{"formula": "CoNiGe2", "sg": "Pmc21", "case": "(010)-oriented surface, 17.6 Å film", "xc": "LDA", "electron work function [eV]": 4.49}
{"formula": "CdHg2Zn3Te6", "sg": "P3m1", "case": "neutral Cd-on-Hg antisite (site 2 of 2), 36-atom cell", "xc": "LDA", "mean outward relaxation of the nearest neighbours around the defect [angstrom]": -0.011, "maximum atomic displacement in the host lattice [angstrom]": 0.017}
{"formula": "chalcopyrite CuAlSe2", "xc": "PBE", "bulk modulus [GPa]": 64, "experimental value": "bulk modulus 84 GPa (chalcopyrite)"}
{"formula": "ordered Si0.5Ge0.5", "sg": "Cm", "case": "neutral silicon vacancy (site 6 of 6), 36-atom cell, Ge-rich", "xc": "LDA", "defect formation enthalpy ΔH_f [eV]": 2.48}
{"formula": "Ag2CuSn", "sg": "Pmn21", "xc": "PBEsol", "mean atomic volume [Å³/atom]": 16.8}
{"formula": "ordered InSe0.75S0.25", "sg": "Cm", "case": "sheet, 2 layers", "xc": "PBE+D3(BJ)", "remark": "doubtful", "direction-averaged hole mass m_h (harmonic mean) [m₀]": 2.444}
{"formula": "ordered GaP0.5Sb0.5", "sg": "Pm", "xc": "r2SCAN", "theoretical energy gap [eV]": 0.60}
{"formula": "Cd2PI", "sg": "R3m", "xc": "PBE", "remark": "doubtful: it includes the strain energy of another functional's geometry", "enthalpy of formation [eV atom⁻¹]": -0.28}